Calculated properties

Compound & Theory & Remark & Electron barrier [eV] & Hole barrier [eV] \\
\hline
AuIn$_{2}$ contact on diamond(111) & r2SCAN with HSE06 band edges & this method failed its lab check & 4.09 & 1.20 \\
Fm-3m Al(110) on P42/mnm MgTa2O6(101) & r2SCAN+rVV10 with HSE06 band edges & this method failed a lab check: a barrier's change between two metals on one substrate & 0.35 & 4.09 \\